DFT results

Within HSE06 on r2SCAN+rVV10 geometries, Y,Ge-codoped polar orthorhombic (Pca2_1) ZrO2 with Y on 12.5% and Ge on 6.25% of the cation sites and compensating vacancies on 3.12% of the O sites (unstressed, one Zr26Y4Ge2O62 SQS, uniform polarization inversion, polar → tetragonal → reversed polar) (remark: not checked against measurements; the polar phase is strongly distorted; the tetragonal structure is distorted; the reversed state isn't stable) is found to have a barrier height to the tetragonal (t) phase of 10.5 meV per formula unit.